## InCl3 (indium(III) chloride), ultrathin sheet
DFT-PBEsol results
min. optical phonon freq. at Γ (imag. as negative): 66.29 cm^-1

## tetragonal NbPtAl2 (I-4m2), in the unit cell of NbNiAl2
DFT-PBEsol results
mean nearest-neighbour distance: 2.668 Å
mean bond length between the Pt site and its 12 nearest neighbours: 2.733 Å

## demicheleite-(I) (bismuth sulfoiodide) (Pnma), -4.5% strain applied along the [100] axis
r2SCAN+D3(BJ) results
largest S–ligand distance in the first coordination shell: 2.743 Å
mean transverse normal strain: 1.367 %

## YCd2Si2 (P-3m1)
DFT-PBEsol results
density of states at the Fermi energy: 0.351 states/eV per atom